Computed values

GaAlSeO6 (space group P-421m) / PET-MAD-S 1.6 (machine-learned potential) / bulk modulus B0: 220 GPa
SrPbO3 (space group Pm-3m) / MACE-MPA-0 (machine-learned potential) / bulk modulus B0: 111 GPa
GeVCSn (space group P3m1) / PET-OMat-S (machine-learned potential) (remark: not the ground state) / bulk modulus B0: 67 GPa
Mg4S2SeTe (space group P3m1) / PBE / bulk modulus B0: 45 GPa
Fe6CuNi (space group P4/mmm) / MACE-MPA-0 (machine-learned potential) / bulk modulus B0: 171 GPa
SnSi2Ge3 (space group Cc) / GFN1-xTB (tight binding) / bulk modulus B0: 75 GPa
RbSrFe4As4 (space group C2/m) / SevenNet-l3i5 (machine-learned potential) / bulk modulus B0: 61 GPa
Ir2GaBi (space group P-6m2) / PET-OMAD-S (machine-learned potential) / bulk modulus B0: 148 GPa